Simulation summary

| Crystal | Symmetry | Case | Theory | Remark | Calculated band gap Eg [eV] | lab value |
|---|---|---|---|---|---|---|
| Mg3Nb6O11 | P-3m1 | -0.75% biaxial strain in the (10-10) plane | LC-ωPBE | - | 6.37 | - |
| AuMgPtTa | P4mm | - | vdW-DF3-opt2 | - | 0.00 | - |
| Cr3GaMn2S8 | R-3m | - | LDA | not the ground state; doubtful: the run may have ended in a false, metastable or unconverged electronic or spin state | 0.00 | - |
| Pd3V2S8 | P-3m1 | - | LC-ωPBE | - | 6.40 | - |
| Al5As5B2P2 | R3m | +3% biaxial strain in the (0001) plane, other dimensions held | r2SCAN | - | 0.52 | - |
| BiLu2N | P4/nmm | - | HSE06 | - | 0.00 | - |
| Ga2Se2Te | I41md | +1% biaxial strain in the (100) plane, other dimensions held | DD-PBE0 | - | 2.53 | - |
| Pt7Pb | Fm-3m | on the lattice of Pt7Ge | PBEsol | - | 0.00 | - |
| C6H8B2O4 | P-1 | +1.2% biaxial strain in the (010) plane | N12-SX | - | 4.34 | - |
| MgSe4Sn2Sr | Imma | Imma order with 62% unlike pairs | M06-2X | - | 2.07 | - |
| silver gallium oxide | P3m1 | - | B3LYP | - | 2.36 | AgGaO2 (β, cristobalite type): band gap = 2.18 eV |
| HfPdAu6 | C2/m | C2/m order with 50% unlike pairs | r2SCAN | - | 0.00 | - |